DFT results

tetragonal MgAs₂O₆ (P4₂/mnm, tetragonal)
functional: PBE
remark: doubtful: it includes the strain energy of another functional's geometry
formation enthalpy: -1.3 eV atom⁻¹

trigonal W₄Se₇Te (P3m1, trigonal), ε_biax = -1% in the (0001) plane
functional: PBE+D3(BJ)
out-of-plane strain ε⊥ for the (0001) orientation: 0.396 %

YAlN2 (R-3m)
functional: MACE-MPA-0 (machine-learned potential)
softest optical mode frequency at q = 0 (negative if unstable): 152.9 cm-1

CsCl-type NiMn, [001]–[110] shear strain: +4.5%
functional: WC
total magnetic moment per atom: 2.2 Bohr magnetons per atom

1T-PtSe₂ (P-3m1, trigonal), ε_biax = -2% in the (0001) plane
functional: vdW-DF-cx
remark: without LO-TO splitting
top zone-centre optical mode: 227 cm-1

tetragonal Si₃C (P-4m2, tetragonal), ε_biax = +3.6% in the (001) plane
functional: GFN1-xTB (tight binding)
volume: 17 Å³ per atom

orthorhombic cadmium manganese telluride Cd₃MnTe₄ (Pmm2, orthorhombic), ε_biax = +3% in the (001) plane
functional: r²SCAN
largest Te–ligand distance in the first coordination shell: 2.862 angstrom
out-of-plane strain ε⊥ for the (001) orientation: -4.216 %

trigonal titanium oxide TiO₂ (P3₂21, trigonal)
functional: TPSS
computed direct band gap: 3.589 eV
observed: TiO2 (anatase, I41/amd): smallest direct gap = 3.5 eV

cubic perovskite CsCdF3 (Pm-3m), -1.6% biaxial strain in the (001) plane
functional: PET-OMAD-S+D3(BJ) (machine-learned potential)
volume: 17 Å³ per atom

monoclinic scandium aluminum indium nitride Sc₆AlInN₈ (P2/m, monoclinic)
functional: PBE
volume: 11 Å³ per atom

triclinic HfSi₂GeO₈ (P-1, triclinic)
functional: LDA
harmonic mean of the directional hole effective masses: 1.563 mₑ

Hg2GeSe4 (I-4), +1.5% biaxial strain in the (100) plane, other dimensions held
functional: PBEsol
computed direct band gap: 0.321 eV
observed: unstrained Hg2GeSe4 (low-temperature tetragonal, I-4): band gap = 1.17 eV

triclinic SbI₃Cl₈ (P-1, triclinic), uniaxial strain ε = +1% along [100]
functional: PBE+D3(BJ)
largest I–ligand distance in the first coordination shell: 2.919 angstrom

TiPtSe4, sheet
functional: PBEsol
formation enthalpy: -0.7 eV atom⁻¹

orthorhombic tungsten molybdenum oxide WMoO₆ (Cmm2, orthorhombic), pressure: 9 GPa
functional: r²SCAN
remark: doubtful
conduction-band effective mass: 0.38 mₑ

Ag2CdMnCl6 (R3)
functional: PBE
largest local spin magnetic moment μ_spin: 4.301 μB

MgCd2ZnO4 (P3m1)
functional: LDA
conduction-band effective mass: 0.10 mₑ

monoclinic potassium chromium oxide K₂Cr₉O₁₉ (C2/m, monoclinic)
functional: PBE+U
largest local spin magnetic moment μ_spin: 2.610 μB

orthorhombic indium gallium aluminum antimonide InGaAlSb₃ (Imm2, orthorhombic), uniaxial strain ε = -1% along [001]
functional: HSE06@PBE
computed Eg: 0.9 eV

CaH₂O₂, ultrathin sheet, biaxial strain ε∥ = +1.5%
functional: PBE
computed direct band gap: 3.675 eV

AsNbO4 (P-1)
functional: MACE-MPA-0+D3(BJ) (machine-learned potential)
volume: 14 Å³ per atom

tetragonal strontium hafnium titanium oxide Sr₂HfTiO₆ (P4/mmm, tetragonal), pressure: 12 GPa
functional: PBEsol
remark: doubtful
harmonic mean of the directional hole effective masses: 1.155 mₑ

monoclinic Si₂GeN₄ (P2₁/m, monoclinic), uniaxial strain ε = -2% along [100]
functional: PBE
computed Eg: 3.8 eV

layered LiRhO2 (R-3m)
functional: MACE-MPA-0 (machine-learned potential)
B0: 119 GPa